Computed values

According to r²SCAN, ZrO<sub>2</sub> (P2<sub>1</sub>/c, no. 14) (tensile loading ∥ [010], lateral and shear stresses relaxed, baddeleyite structure, a < b < c, monoclinic angle β = 99°) (remark: on a k-mesh that may miss the band edges) has a calculated band gap (at 0% tensile strain) of 4.14 eV, a calculated band gap (at 1% tensile strain) of 4.14 eV, a calculated band gap (at 2.5% tensile strain) of 4.16 eV, a calculated band gap (at 5% tensile strain) of 4.05 eV, a calculated band gap (at 7.5% tensile strain) of 3.87 eV and a calculated band gap (at 8.8% tensile strain) of 3.78 eV.

According to r²SCAN, cleavage fracture on (10-11) planes in LiNbO<sub>3</sub> (R3c, no. 161) (corrugated cut in the LiNbO<sub>3</sub>-type structure, halves interpenetrating by 0.60 Å, O the outermost species on both sides) (remark: this cut was chosen for its relaxed work, and a flat one may break fewer bonds; on a k-mesh that may miss the band edges) has a calculated band gap (at a rigid opening of 0.15 Å) of 3.89 eV, a calculated band gap (at a rigid opening of 0.3 Å) of 3.62 eV, a calculated band gap (at a rigid opening of 0.45 Å) of 3.34 eV, a calculated band gap (at a rigid opening of 0.6 Å) of 3.09 eV, a calculated band gap (at a rigid opening of 0.66 Å) of 3.01 eV and a calculated band gap (at a rigid opening of 0.8 Å) of 2.86 eV.

According to HSE06 on r2SCAN geometries, LiF (Fm-3m, no. 225) ((111)[11-2] shear loading, all other σ<sub>ij</sub> = 0) (remark: past the first instability in r2SCAN; on a coarse k-mesh that may miss the band edges) has a band gap (at r2SCAN's highest stress) of 9.49 eV.

According to HSE06 on r2SCAN geometries, GaSb (F-43m, no. 216) (tensile axis ∥ [221], all other σ<sub>ij</sub> = 0) (remark: on a coarse k-mesh that may miss the band edges) has a band gap (at r2SCAN's highest stress) of 0.00 eV.

According to r²SCAN, (01-12) cleavage through a layer of substitutional Si on Al sites in Al<sub>2</sub>O<sub>3</sub> (R-3c, no. 167) (corundum-type structure, 2.05 Si per nm² or 1 per 2 primitive cells of the plane, neutral cell, cut between atomic planes 1.35 Å apart, with O outermost on both sides) (remark: on a k-mesh that may miss the band edges) has a calculated band gap (at a rigid opening of 2.2 Å) of 1.59 eV.

According to HSE06 on r2SCAN geometries, ZnO (P6<sub>3</sub>mc, no. 186) (wurtzite phase, (11-20) biaxial tension, equal in-plane strains, zero stress normal to the plane) (remark: on a coarse k-mesh that may miss the band edges) has a band gap (at r2SCAN's highest stress) of 1.30 eV.

At the HSE06 on r2SCAN geometries level, an ordered alloy with Ge substituting for 1 of 8 Ga atoms in GaAs (F-43m, no. 216) (neutral Ga<sub>7</sub>GeAs<sub>8</sub> supercell, space group F-43m, (111)[11-2] shear, all other stress components relaxed) (remark: on a coarse k-mesh that may miss the band edges) shows a band gap (from the highest filled to the lowest empty level, so zero if the guest adds carriers, at r2SCAN's highest stress) of 0.00 eV.

According to r²SCAN, SiC (F-43m, no. 216) ((100) equi-biaxial tensile straining with free Poisson relaxation perpendicular to the plane) (remark: on a coarse k-mesh that may miss the band edges) has a band gap (at r2SCAN's highest stress) of 0.00 eV.